Task: estimate the PBE0@PBE result for an isolated sheet of GeSb2Te4 (GST124) (remark: doubtful).
Answer: VBM depth below vacuum 5.10 eV

Q: What does PBE give for an isolated sheet of BiAsSe2Te (at the lattice parameters of BiSbSe2Te)?
A: The VBM depth below vacuum is 5.76 eV.

Task: estimate the AM05 result for an isolated sheet of ZrSnS4.
Answer: VBM depth below vacuum 6.49 eV

Task: estimate the PBEsol result for an isolated sheet of SnSSe.
Answer: VBM depth below vacuum 6.14 eV

Task: estimate the PBE0@PBE result for a sheet of WMo2S4TeSe (-3% biaxial strain in its plane) (remark: doubtful).
Answer: VBM depth below vacuum 5.45 eV

Task: estimate the HSE06@PBE result for an isolated sheet of SnMgO2.
Answer: VBM depth below vacuum 5.74 eV

Task: estimate the optB88-vdW result for an isolated sheet of PbBr2 (lead bromide).
Answer: VBM depth below vacuum 7.49 eV

Task: estimate the HSEsol result for a sheet of GeSn2S3Se3 (remark: doubtful).
Answer: VBM depth below vacuum 6.85 eV

Task: estimate the PBE0@PBE result for an isolated sheet of GeSb2Se4 (remark: doubtful).
Answer: VBM depth below vacuum 6.14 eV

Q: What does rSCAN give for an isolated sheet of InTe (indium monotelluride)?
A: The VBM depth below vacuum is 5.69 eV.

Task: estimate the r2SCAN result for a sheet of HfTiSe4 (on the lattice of HfZrSe4).
Answer: VBM depth below vacuum 5.78 eV

Q: What does LDA give for an isolated sheet of PbO (lead(II) oxide)?
A: The VBM depth below vacuum is 5.04 eV.

Task: estimate the PBEsol result for an isolated sheet of MoSSe (remark: doubtful).
Answer: VBM depth below vacuum 5.31 eV

Q: What does SCAN give for an isolated sheet of ScBiSb2Se2Te4 (uniaxial strain ε_xx = +3%, x ∥ shortest lattice vector) (remark: doubtful)?
A: The VBM depth below vacuum is 5.68 eV.

Task: estimate the PBEsol result for an isolated sheet of ZrTi2S6.
Answer: VBM depth below vacuum 5.90 eV

Task: estimate the PBE result for an isolated sheet of Sb2SeTe2.
Answer: VBM depth below vacuum 5.04 eV

Q: What does HSEsol give for an isolated sheet of HAlO2 (uniaxial strain of +2.4% in the sheet plane, transverse to the shortest primitive vector, no Poisson relaxation) (remark: doubtful: the run may have ended in a false, metastable or unconverged electronic or spin state)?
A: The VBM depth below vacuum is 7.08 eV.

Task: estimate the PBEsol result for an isolated sheet of PbCl2 (lead chloride).
Answer: VBM depth below vacuum 7.24 eV

Task: estimate the PBE+D2 result for an isolated sheet of Al6Se5S (in-plane ε_xx = ε_yy = +2%).
Answer: VBM depth below vacuum 5.84 eV

Q: What does PBEsol+SOC give for a sheet of SnSiS2Se2 (+2.4% biaxial strain in its plane) (remark: doubtful)?
A: The VBM depth below vacuum is 5.92 eV.

Q: What does PBEsol give for an isolated sheet of W2MoS6 (uniaxial strain of +2.4% in the sheet plane, transverse to the shortest primitive vector, no Poisson relaxation)?
A: The VBM depth below vacuum is 5.82 eV.

Task: estimate the PBE result for a sheet of BiGaTe3 (remark: doubtful).
Answer: VBM depth below vacuum 5.03 eV

Task: estimate the HSE06@PBE result for an isolated sheet of HfSSe.
Answer: VBM depth below vacuum 6.12 eV

Q: What does MS2 give for an isolated sheet of HfZrO3Te (uniaxial Δa/a_0 = +2% at fixed transverse dimensions, with a the shortest lattice vector)?
A: The VBM depth below vacuum is 5.22 eV.